When a Si dangling bond (three O back bonds) near the SiO2/Si(001) interface (model 4) (3.8 Å into the amorphous SiO2 from interface 1, total charge +1, reaction: Si-H + H on an anion → bare Si + H2) is calculated with r2SCAN meta-GGA (remark: one path at one site in one model; the bonds that change differ from those named; the reactants have a lower arrangement; the same calculation in HSE06 missed its lab check), the initial-state energy E_IS referenced to an isolated neutral DB, H2(g) and a hole at the silicon valence band edge is -0.58 eV. We ran r2SCAN meta-GGA on an O atom (bonded to 3 Ga; 2.60 Å from the defect) at interstitial H (charge -1; as a hydroxyl; nearest metals In at 2.4 Å, Ga at 2.4 Å, Ga at 2.5 Å, Ga at 2.8 Å and Ga at 3.1 Å) in amorphous InGaO_x (In/Ga = 1/1) (remark: not checked against measurements; a learned potential made the glass; it may ionize in a larger cell; metals trap two of the electrons, and in HSE06 such forms are almost never as stable as charge +1; without the cell's charged background, about 0.2 eV higher per unit of positive charge; with the core hole its sign may differ) and found that its initial-state O 1s binding energy relative to the average for oxygen in the defect-free film is 0.40 eV and its initial-state chemical shift of the O 1s XPS binding energy from the same atom's defect-free value is -0.68 eV. We ran r²SCAN ΔSCF on r²SCAN+rVV10 geometries on an F atom (bonded to 2 In of the surface; F-surface In 2.20 to 2.24 Å; one of 2 alike) of reacted NF3 (split into NO (with O from the slab, on O) and 3 × F (on In)) on (111)-oriented bixbyite In2O3 with a bare surface (at a coverage of 0.56/nm²) (remark: not checked against measurements; other products may be lower) and found that its ΔBE(F 1s) vs. F bonded to N in NF3(g) is -5.86 eV, its initial-state term of ΔE_B(F 1s) relative to F attached to N in NF3 gas is -3.69 eV and its final-state effect on the F 1s core-electron binding energy shift from F bonded to N in gaseous NF3 is -2.17 eV. When the recoil ejection of GaF from the surface of GaN(10-10) with F on all top-layer Ga sites and H on all top-layer N sites, one atom per site (surface-normal impulse toward the vacuum on all of GaF, linked to the slab by 3 Ga–N bonds, its Ga located 1.60 Å below the uppermost atom, 0.99 nm² cell at 0 K) is calculated with r²SCAN molecular dynamics (remark: not checked against measurements), the outward translational energy of desorbed GaF (estimated, 11.17 eV recoil) is 0.68 eV and the outward translational energy of desorbed GaF (estimated, 12.15 eV recoil) is 1.93 eV. We ran binary-encounter-Bethe (BEB) theory on G0W0 levels//ωB97X-D3(BJ) on gaseous SnCl3I (name: trichloroiodotin) (remark: not checked against measurements) and found that its electron energy at which the ionization cross section peaks is 63 eV. When Sn substituting for Ir at the Σ5 (310)[001] symmetric tilt grain boundary in IrAl with the CsCl structure (solute on the roomiest Ir site, 0.85 nm² of boundary per solute atom) is calculated with r2SCAN meta-GGA (remark: not checked against measurements), the impurity segregation energy with respect to a substitutional lattice site in bulk IrAl (negative if bound) is -2.77 eV. We ran r²SCAN on HSE06 geometries on a defect pair of magnesium on the boron site and carbon on the nitrogen site in c-boron nitride (charge -1, spin 1/2, about C3v symmetry, nucleus: B with 4 N at 1.56 to 1.57 Å, 2.71 Å from the atom with the most spin, mean of 3 alike) (remark: in a test radical the isotropic part was over 25% off the all-electron value) and found that its ¹¹B isotropic HFCC is -0.45 MHz and its b(¹¹B) (A∥ = a + 2b) is 1.11 MHz. When a substrate-free ZrO2 film 6 cation layers thick, cut parallel to the (-111) plane of the monoclinic P21/c crystal (2 H2O per face per 44 Å² cell, 2 Gd_Zr and 1 O vacancy, surface-layer dopants) is calculated with r²SCAN on r²SCAN+rVV10 geometries (remark: not checked against measurements; sensitive to the arrangement of H), the vacuum-level offset of the doped film minus that of the undoped film (dopant-side face relative to the opposite face) is -1.48 eV. We ran HISS on tin on the hafnium site in zircon-type hafnium silicate (N↑ − N↓ equivalent to 1 μB at q = -1 and 0 μB at q = -2) (remark: one charge is never the lowest (negative U)) and found that its offset ΔQ of the potential energy curve minima for charge states -1 and -2 is 2.22 amu^½ Å and its maximum displacement of any atom between the q = -1 and q = -2 geometries is 0.13 Å. When HCOOH* → HCOO* + H* on Ru(0001) precovered with 9.8 O/nm² (surface cell area 1.02 nm²) is calculated with optB88-vdW//rev-vdW-DF2 (remark: not checked against measurements), the reaction energy relative to isolated adsorbed species, without coadsorbate interactions is -0.31 eV. We ran r2SCAN meta-GGA on an O atom (bonded to 4 Zn; 2.89 Å from the defect) at an O vacancy holding two H (charge +2; as one H on metal and a hydroxyl; the missing O was bonded to 1 In, 1 Ga and 2 Zn; nearest metals Ga at 1.9 Å, Zn at 2.0 Å, In at 2.6 Å, Ga at 3.3 Å and Zn at 3.5 Å) in amorphous InGaZnO_x (In/Ga/Zn molar ratio 1/1/4) (remark: not checked against measurements; a learned potential made the glass; the structure isn't a minimum in HSE06; without the cell's charged background, about 0.2 eV higher per unit of positive charge; with the core hole its sign may differ) and found that its initial-state O 1s binding energy relative to the average for oxygen in the defect-free film is 0.21 eV and its initial-state chemical shift of the O 1s XPS binding energy from the same atom's defect-free value is 0.26 eV. We ran PW6B95-D3(BJ)//ωB97X-D3(BJ) on the initial complex formed between RhCl3 and PH3 in the gas phase before protolytic cleavage to Rh(PH2)Cl2 and HCl (in the singlet electronic state) (remark: not checked against measurements; a ground state's spin is unsure) and found that its relative enthalpy ΔH at 298 K (isolated reactants taken as zero) is -179.3 kJ/mol.